First-principles data

the gas-phase dissociative electron attachment e⁻ + Rh(NH2)2 → Rh(NH2)⁻ + NH2 was studied in ωB97M-V//ωB97X-D3(BJ) (remark: not checked against measurements; spin-contaminated), where its thermochemical reaction threshold ΔE(0 K) equals 2.08 eV.